First-principles data

We ran transition-state theory on PBE0-D3(BJ) on the gas-phase reaction Si(NCO)4 + HF → SiF(NCO)3 + HNCO (remark: not checked against measurements; the barrier from the reactants' complex may be much higher) and found that its log10 of the rate per molecule in s⁻¹ under 100 Pa of the co-reactant (200 °C) is -8.2, its log10 of the rate per molecule in s⁻¹ under 100 Pa of the co-reactant (300 °C) is -6.3 and its log10 of the rate per molecule in s⁻¹ under 100 Pa of the co-reactant (400 °C) is -5.0.

When Al_Ga point defect close to the interface of amorphous SiO2 on amorphous InGaZnO4 (2.6 Å from interface 1 on the amorphous InGaZnO4 side) is calculated with hybrid DFT (HSE06) (remark: one site in one model; shallow levels aren't counted), the stable charge across the gap of amorphous InGaZnO4 is 0.00 e.

When Mo(CO)6 adsorbed on a full inhibitor layer of hexanethiol (bound by HexSH → C6H13* + S* + ½ H2; 2.6 per nm²), less one molecule per cell, on bare molybdenum(110) (surface cell area 1.54 nm²) is calculated with transition-state theory on rev-vdW-DF2//r²SCAN+rVV10 (remark: not checked against measurements; the adsorbed molecule has taken so much charge that it has all but reacted; with estimated vibrations), the Arrhenius activation energy of molecular desorption (250 °C) is 4.53 eV, the log10 of the rate constant of molecular desorption in s⁻¹ (150 °C) is -33.5, the log10 of the rate constant of molecular desorption in s⁻¹ (250 °C) is -23.1 and the log10 of the rate constant of molecular desorption in s⁻¹ (350 °C) is -16.1.

We ran PBE0-D3(BJ) on r²SCAN+rVV10 geometries on one Xe atom in amorphous SiO2 (low density) (lowest-energy interstitial site of one cell, centre 3.75 Å from the nearest pristine host atom, shortest contact with the host Xe···O 3.76 Å) (remark: not checked against measurements; the glass is a bond-switching model) and found that its solution energy (from the free gas, negative if bound) is -0.37 eV.